Computed values

## AgCuZnSiTe₄ (I4̄)
r²SCAN results
E_form: -0.24 eV per atom

## Ba₂Cu₂ThSe₅ (barium copper thorium selenide) (C2/m)
r2SCAN+rVV10 results
E_form: -1.68 eV per atom